With HSE06, we obtain for orthorhombic AgHg₂AlS₄ (Ama2) an average volume per atom of 24.0 Å3/atom.

With PBEsol, we obtain for PtPdV6Ge4 (Pm) an average volume per atom of 13.8 Å3/atom.

With r²SCAN, we obtain for monoclinic Ba₃Al₂Bi₄ (C2/m) an average volume per atom of 37.0 Å3/atom.

Calculations on orthorhombic ordered Sn₀.₂₅Ge₀.₇₅Te (Cmc2₁) with rev-vdW-DF2 yield an average volume per atom of 29.1 Å3/atom.